Calculated properties

ordered PtS<sub>1.25</sub>Te<sub>0.75</sub> in Pm, neutral V<sub>S</sub> center (site 5 of 5), 24-atom cell, from the pure elements / r2SCAN meta-GGA (remark: doubtful: it includes the strain energy of another functional's geometry) / ΔE<sub>f</sub> 1.78 eV
ordered WS<sub>1.5</sub>Se<sub>0.5</sub> in Imm2, neutral V<sub>S</sub> center (site 1 of 3), 24-atom cell, from the pure elements / rVV10 / ΔE<sub>f</sub> 3.38 eV
C4 Nb4 Ti1 in I4/m, neutral Ti<sub>Nb</sub> center, 36-atom cell, from the pure elements / PET-OMat-S (machine-learned potential) / ΔE<sub>f</sub> -0.65 eV
As3 Be4 Rb1 in P4/mmm, neutral V<sub>Rb</sub> center, 32-atom cell, from the pure elements / r²SCAN+D3(BJ)-ATM / ΔE<sub>f</sub> 2.36 eV
Cd2 S5 Se2 Zn5 in R3m, neutral O<sub>i</sub> center, 42-atom cell, from the pure elements / r²SCAN+D3(BJ)-ATM / ΔE<sub>f</sub> 0.33 eV
Cd1 Cs2 Mg1 P2 in P-4m2, neutral F<sub>i</sub> center, 24-atom cell, from the pure elements / PBEsol+D3(BJ) (remark: doubtful: it includes the strain energy of another functional's geometry) / ΔE<sub>f</sub> -3.72 eV
SbBrCl3 in P1, neutral Br vacancy (site 1 of 2), 30-atom cell, from the pure elements / rMS-RPBEl (remark: doubtful: it includes the strain energy of another functional's geometry) / ΔE<sub>f</sub> 0.37 eV
YNi<sub>2</sub>B<sub>2</sub>C (yttrium nickel borocarbide) in I4/mmm, neutral V<sub>C</sub> center, 30-atom cell, from the pure elements / DFT (PBEsol) / ΔE<sub>f</sub> 0.75 eV
Cr2RhN in P-6m2, neutral N-on-Cr antisite, 36-atom cell, from the pure elements / r²SCAN+rVV10 / ΔE<sub>f</sub> 3.16 eV
Al2 Ba1 Ge2 La1 in P-3m1, neutral Al<sub>Ge</sub> center, 54-atom cell, from the pure elements / DFT (PBEsol) / ΔE<sub>f</sub> 0.78 eV
Cu1 Mg1 Ni1 Sc1 in F-43m, neutral V<sub>Cu</sub> center, 32-atom cell, from the pure elements / DFT (PBEsol) / ΔE<sub>f</sub> 0.67 eV
Pt2 S1 Se2 Te1 in Pm, neutral V<sub>Se</sub> center (site 1 of 4), 24-atom cell, from the pure elements / r²SCAN+D3(BJ) / ΔE<sub>f</sub> 2.21 eV
Cr1 Nb1 in Pm-3m, neutral V<sub>Nb</sub> center, 32-atom cell, Cr-rich / r²SCAN-L (remark: doubtful: it includes the strain energy of another functional's geometry) / ΔE<sub>f</sub> 4.70 eV
HfTa3C2 in P63/mmc, neutral Ta vacancy (6-fold site), 48-atom cell, from the pure elements / r²SCAN+SOC (remark: doubtful: it includes the strain energy of another functional's geometry) / ΔE<sub>f</sub> 4.80 eV
LaSc3O6 in R3, neutral Cu interstitial, 40-atom cell, from the pure elements / HSE06 hybrid DFT / ΔE<sub>f</sub> 4.64 eV
NbWS3Te in Pm, neutral W vacancy, 36-atom cell, from the pure elements / rVV10 / ΔE<sub>f</sub> 3.38 eV
ordered Sc<sub>0.875</sub>Al<sub>0.125</sub>N in P2/m, neutral V<sub>N</sub> center (site 1 of 4), 32-atom cell, from the pure elements / SevenNet-0 (machine-learned potential) / ΔE<sub>f</sub> 3.43 eV
In2 Pd1 Rh3 Y2 in P3m1, neutral Pd<sub>i</sub> center, 32-atom cell, from the pure elements / PET-OMat-S (machine-learned potential) / ΔE<sub>f</sub> -0.94 eV
Pt3Pd3GeSi2 in P3, neutral Ge-on-Pt antisite, 27-atom cell, from the pure elements / HSE06 hybrid DFT (remark: doubtful: it includes the strain energy of another functional's geometry) / ΔE<sub>f</sub> 3.18 eV
LuLaO2 in R-3m, neutral La vacancy, 28-atom cell, from the pure elements / r2SCAN meta-GGA / ΔE<sub>f</sub> 1.18 eV
Be1 Hg3 Te4 in P-43m, neutral V<sub>Hg</sub> center, 32-atom cell, from the pure elements / MS1 (remark: doubtful: it includes the strain energy of another functional's geometry) / ΔE<sub>f</sub> 1.48 eV
Al3 Ga3 N4 P2 in P3m1, neutral V<sub>N</sub> center (site 3 of 4), 36-atom cell, from the pure elements / r²SCAN+D3(BJ)-ATM / ΔE<sub>f</sub> 4.34 eV
Al6 Cu1 Pt1 in Pmmm, neutral V<sub>Cu</sub> center, 32-atom cell, from the pure elements / SevenNet-0 (machine-learned potential) / ΔE<sub>f</sub> 0.59 eV
W3VS5Se3 in Pm, neutral W-on-Se antisite (site 3 of 3), 24-atom cell, from the pure elements / HSE06 hybrid DFT (remark: doubtful: it includes the strain energy of another functional's geometry) / ΔE<sub>f</sub> 4.24 eV